First-principles data

monoclinic hafnium oxide (O site with CN = 3) was studied in hybrid DFT (HSE06), where its distance from O to Hf (the nearest Hf) equals 2.03 Å, its stretching force constant between O and Hf (the nearest Hf) equals 7.2 eV/Å², its distance from O to Hf (the 2nd nearest Hf) equals 2.04 Å, its stretching force constant between O and Hf (the 2nd nearest Hf) equals 6.5 eV/Å², its distance from O to Hf (the 3rd nearest Hf) equals 2.12 Å and its stretching force constant between O and Hf (the 3rd nearest Hf) equals 4.1 eV/Å².